crystal; symmetry; case; method; result
VSn4; I-42m, tetragonal; [100] axis strained uniaxially by +2%; GGA-PBEsol; volume 23.7 Å³/atom
ordered MgSe0.5S0.5; P-4m2, tetragonal; ε = -3% along [100], all other strain components zero; LDA; mean electron effective mass 0.24 m_e
CaZn3In; I4mm, tetragonal; ε_biax = -2% in the (100) plane; r²SCAN; volume 20.3 Å³/atom
ordered In0.5Ga0.5P0.25Sb0.75; P-4m2, tetragonal; same cell size and shape as In2Al2PSb3; r²SCAN; "elastic constant C44 37.61 GPa; Poisson's ratio (Hill average) 0.254; longitudinal speed of sound in a polycrystal 4.123 km/s; transverse speed of sound in a polycrystal 2.368 km/s; elastic Debye temperature 252.4 K"
LaLuSc2Se6; P3m1, trigonal; [1-100] axis strained uniaxially by -3%; GGA-PBEsol; calculated smallest direct gap 1.078 eV
A15 Ta3Au; -; ε_biax = -3% in the (111) plane; HSE; density of states within about 0.2 eV of the Fermi level 0.860 states/eV per atom
Ni6Cu2Sn4BiSb; P1; on the lattice of Ni6Au2Sn4BiSb; N12; density of states within about 0.4 eV of the Fermi level 0.491 states/eV per atom
ScW5; C2/m, monoclinic; -; MACE-MPA-0 (machine-learned potential); formation energy 0.10 eV/atom